compound  space group  system  functional  result
TiGeSi  #15  -  vdW-DF2  density of states within about 0.2 eV of the Fermi level 0.366 states/eV per atom
YScInN3  #107  Al_{Sc} center, 1 in 5  GGA-PBE  lattice constant a 3.363 Å; lattice constant c 13.95 Å; mean distance from the doped site to its 6 nearest neighbours 2.306 Å; change in volume per atom -0.490 %